Calculated properties

GGA-PBE gives the (001) surface of Cr3S4-type FeTi2S4 (space group C2/m) (10.5 Å film) a surface energy σ of 0.35 J m-2.